Q: What does HSE06 on r2SCAN geometries give for a Zn atom (bonded to 4 O and 1 H; to 4 O without the defect; 1.87 Å from the defect) at interstitial H (charge -1; as H on metal; nearest metals Zn at 1.7 Å, Zn at 1.9 Å, In at 2.2 Å, Ga at 2.7 Å and Ga at 3.1 Å) in a-InGaZnO4 obtained at a quenching rate of 3 K ps⁻¹ (remark: such values missed their lab check; a learned potential made the glass; usually not the lowest form at this charge; includes a lasting rearrangement of the glass)?
A: The quadrupole coupling C_Q of ⁶⁷Zn is -12.5 MHz.